DFT results

crystal; symmetry; theory; remark; result
Hf2 La1 Na1 O6; R3, #146; DFT-HSE06; doubtful: it includes the strain energy of another functional's geometry; formation energy -3.44 eV/atom
Ga3In4BN8; P3m1; PET-OMat-S (machine-learned potential); -; lowest Γ-point phonon frequency excluding acoustic modes (imaginary reported as negative) -256.5 cm⁻¹